Computed values

Task: estimate the DFT (PBE) result for an atomically thin sheet of Y₄C₄IBr₃.
Answer: avg. NN distance r_NN 2.202 Å, out-of-plane distance between the outermost atoms 6.879 Å, lattice parameter a 3.825 Å, unit-cell parameter b 7.097 Å, avg. distance from Br to its 3 NNs 2.954 Å and avg. distance from I to its 3 NNs 3.145 Å

Q: What does rev-vdW-DF2 give for a sheet of GeSb2Se2Te2 in R3m (2 layers)?
A: The avg. NN distance r_NN is 2.872 Å, the out-of-plane distance between the outermost atoms is 24.17 Å and the average layer-to-layer distance is 13.45 Å.

Q: What does DFT (PBE) give for the (11-20) surface of rhombohedral BiAlO3 in R3c (10.8 Å film)?
A: The avg. NN distance r_NN is 1.943 Å, the slab thickness between the outermost nuclei is 10.27 Å and the shortest interatomic contact is 1.790 Å.

Q: What does DFT (PBE) give for a (010) slab of indium scandium aluminum nitride (In₂ScAlN₄) in Cm, No. 8 (3.4 Å thick layer)?
A: The avg. NN distance r_NN is 1.918 Å, the slab thickness between the outermost nuclei is 2.749 Å and the shortest interatomic contact is 1.792 Å.

Task: estimate the DFT (PBEsol) result for the (100) surface of HfO2 in P42/nmc (8.9 Å film).
Answer: avg. NN distance r_NN 2.051 Å, slab thickness between the outermost nuclei 7.269 Å and shortest interatomic contact 2.005 Å

Task: estimate the rev-vdW-DF2 result for an atomically thin sheet of BP in P6₃/mmc, No. 194 (layer count 2).
Answer: avg. NN distance r_NN 1.853 Å, out-of-plane distance between the outermost atoms 3.600 Å and average layer-to-layer distance 3.600 Å

Q: What does DFT (PBEsol) give for a (001) thin film of molybdenum germanide (MoGe₂) (thickness ~8 Å, Al replacing the outermost Ge atoms)?
A: The avg. NN distance r_NN is 2.614 Å, the out-of-plane distance between the outermost atoms is 6.649 Å and the distance from a substituted site to the nearest host atom in the film is 2.593 Å.

Task: estimate the DFT (PBE) result for a (100) slab of gallium aluminum antimonide (Ga₂AlSb₃) in Imm2, No. 44 (6.6 Å thick layer).
Answer: avg. NN distance r_NN 2.688 Å, slab thickness between the outermost nuclei 4.927 Å and shortest interatomic contact 2.674 Å

Q: What does DFT-LDA give for the (010) SnGeS₂ surface in Cm, No. 8 (7.7 Å thick layer)?
A: The avg. NN distance r_NN is 2.475 Å, the slab thickness between the outermost nuclei is 6.147 Å and the shortest interatomic contact is 2.412 Å.

Q: What does DFT (PBE) give for a (311) slab of strontiofluorite (SrF₂) (5.3 Å thick layer)?
A: The avg. NN distance r_NN is 2.315 Å, the slab thickness between the outermost nuclei is 4.001 Å and the shortest interatomic contact is 2.261 Å.

Q: What does DFT (PBE) give for a (110) slab of Al₂MnCu intermetallic in P4/mmm, No. 123 (8.0 Å thick layer)?
A: The avg. NN distance r_NN is 2.567 Å, the slab thickness between the outermost nuclei is 6.153 Å and the shortest interatomic contact is 2.555 Å.

Q: What does DFT (PBEsol) give for the (100) AlB₂N₂P surface in Imm2, No. 44 (5.3 Å thick layer)?
A: The avg. NN distance r_NN is 1.622 Å, the slab thickness between the outermost nuclei is 4.694 Å and the shortest interatomic contact is 1.482 Å.